First-principles data

Q: What does HSE06 give for Pt₂MnMg in Pmmm, orthorhombic?
A: The atomic volume is 15 A^3/atom.

Q: What does MACE-MPA-0 (machine-learned potential) give for TlRbCs₃Br₅ in P1, triclinic?
A: The atomic volume is 46 A^3/atom.

Task: estimate the SevenNet-l3i5 (machine-learned potential) result for VTa₃Hf₂C₆ in P3̄m1, trigonal.
Answer: atomic volume 11 A^3/atom

Q: What does LDA give for ordered Ga₀.₂₅Al₀.₇₅As₀.₅Sb₀.₅ in Cm, monoclinic?
A: The atomic volume is 25 A^3/atom.

Task: estimate the LDA result for Mo₃TiS₆Te₂ in P3m1, trigonal (+3% (0001) biaxial strain).
Answer: atomic volume 20 A^3/atom

Q: What does HSE06 give for InCuNO in Pmc2₁, orthorhombic?
A: The atomic volume is 14 A^3/atom.

Q: What does r2SCAN+rVV10 give for SnPd₂Ca in R3̄m, rhombohedral?
A: The atomic volume is 21 A^3/atom.

Q: What does LDA give for SnTaZrS₆ in P3m1, trigonal (P = 3 GPa)?
A: The atomic volume is 19 A^3/atom.

Task: estimate the r2SCAN result for Co₄W₂NbZrTa₄ in Amm2, orthorhombic (-0.75% (001) biaxial strain).
Answer: atomic volume 15 A^3/atom

Task: estimate the LDA result for Bi2S2Te in Cm.
Answer: atomic volume 27 A^3/atom

Task: estimate the PBEsol result for NbVB2 in Amm2.
Answer: atomic volume 10 A^3/atom

Task: estimate the LDA result for PtSrGe₃ in I4mm, tetragonal (P = 5 GPa).
Answer: atomic volume 19 A^3/atom